First-principles data

- KZr2CO2 (space group P-3m1): r2SCAN formation enthalpy -2.21 eV/atom
- rhombohedral Ni₂IrPt₂ (space group R3̄m): r2SCAN formation enthalpy -0.06 eV/atom
- rhombohedral Bi₃InSe₆ (space group R3m): HSE06+D3 formation enthalpy -0.47 eV/atom
- monoclinic W₂Te₂SeS (space group P2₁): r2SCAN+rVV10 formation enthalpy -0.42 eV/atom
- tetragonal W₂MoZn (space group P4/nmm): r2SCAN formation enthalpy 0.12 eV/atom
- monoclinic Sc₅Zr₇Ni₈Cu₄Sn₁₂ (space group Pm): r2SCAN formation enthalpy -0.70 eV/atom
- tetragonal ZrCuSiAs (space group P4/nmm): r2SCAN formation enthalpy -0.68 eV/atom
- 1T-GeTe₂: r2SCAN+rVV10 formation enthalpy 0.08 eV/atom
- Pd7Te (space group Fm-3m): r2SCAN formation enthalpy -0.12 eV/atom
- monoclinic IrBiSb (space group P2₁/c): r2SCAN+rVV10 formation enthalpy -0.26 eV/atom
- tetragonal SmMgSb (space group I4/mmm): r2SCAN formation enthalpy -0.91 eV/atom
- Na12Ce7O19(O2) (space group P1): r2SCAN formation enthalpy -2.64 eV/atom
- rhombohedral Cs₂NaYH₃F₃ (space group R3m): r2SCAN formation enthalpy -1.99 eV/atom
- hexagonal ScNi₆Ge₄ (space group P6̄m2): r2SCAN formation enthalpy -0.44 eV/atom
- tetragonal Cd₂SnGeN₄ (space group I4̄): r2SCAN formation enthalpy 0.02 eV/atom
- MgRhIr2O8 (space group Immm): r2SCAN formation enthalpy -1.26 eV/atom
- cubic BaIr₂ (space group P4₁32): r2SCAN formation enthalpy -0.36 eV/atom
- orthorhombic NiTe₂ (space group Pnnm): r2SCAN formation enthalpy -0.16 eV/atom; vs experiment: NiTe2 (P-3m1): formation enthalpy = -21 kcal/mol, or -0.304 eV/atom (298 K)
- monoclinic TaIr₃PtAu (space group C2/m): r2SCAN formation enthalpy -0.43 eV/atom
- CuCo2O3(OH) (space group P21/m): r2SCAN formation enthalpy -1.18 eV/atom
- orthorhombic Ta₅C₃N₃ (space group Cmcm): r2SCAN formation enthalpy -0.86 eV/atom
- cubic La₂Po₂O₇ (space group Fd3̄m): r2SCAN formation enthalpy -2.31 eV/atom
- trigonal HgCd₅Te₆ (space group P31m): r2SCAN+rVV10 formation enthalpy -0.45 eV/atom
- orthorhombic ZnBeSe₂ (space group Pmn2₁): HSEsol formation enthalpy -0.88 eV/atom